Calculated properties

## Hf2Zr2N3 [C2/m], (201) surface
r2SCAN+rVV10 results
γ_surf: 2.20 J/m^2